DFT results

BLYP run on arsenic trioxide (As2O3), sheet finished: electron affinity χ = 2.0 eV
DFT-PBEsol run on ScSeCl, sheet finished: electron affinity χ = 4.7 eV